{"compound": "melt-quenched amorphous InGaZnO4 (quench rate 270 K/ps)", "system": "O atom (bonded to 1 Ga and 2 Zn; 3.33 Å from the defect) at an O vacancy holding two H (charge +2; as one H on metal and a hydroxyl; the missing O was bonded to 2 In and 2 Ga; nearest metals Ga at 1.8 Å, In at 2.0 Å, Ga at 2.4 Å, In at 2.6 Å and In at 3.7 Å)", "method": "r2SCAN", "remark": "not checked against measurements; a learned potential made the glass; without the cell's charged background, about 0.2 eV higher per unit of positive charge; with the core hole its sign may differ", "initial-state contribution to the O 1s binding energy shift from the average over O atoms in the defect-free film [eV]": 0.08, "initial-state contribution to the O 1s binding energy shift, referenced to the same atom with no defect present [eV]": 0.33}
{"compound": "amorphous In-Ga-O with In:Ga = 1:1", "system": "O atom (neighbours Ga at 1.88 Å (which has 4 O), Ga at 1.90 Å (4 O), In at 2.09 Å (5 O); 2.52 Å from the defect) at interstitial H (charge -1; as H on metal; nearest metals Ga at 1.6 Å, In at 1.9 Å, Ga at 2.7 Å, In at 2.9 Å and Ga at 3.0 Å)", "method": "r2SCAN", "remark": "not checked against measurements; a learned potential made the glass; usually not the lowest form at this charge; without the cell's charged background, about 0.2 eV higher per unit of positive charge; with the core hole its sign may differ", "initial-state contribution to the O 1s binding energy shift from the average over O atoms in the defect-free film [eV]": 0.18, "initial-state contribution to the O 1s binding energy shift, referenced to the same atom with no defect present [eV]": -0.28}